When Y2Cu2GeSn (P3m1) is calculated with DFT (PBEsol), the elastic constant C33 is 127.0 GPa, the elastic constant C44 is 74.04 GPa, the Poisson's ratio (Hill average) is 0.235, the longitudinal speed of sound in a polycrystal is 4.961 km/s, the transverse speed of sound in a polycrystal is 2.920 km/s and the elastic Debye temperature is 357.8 K.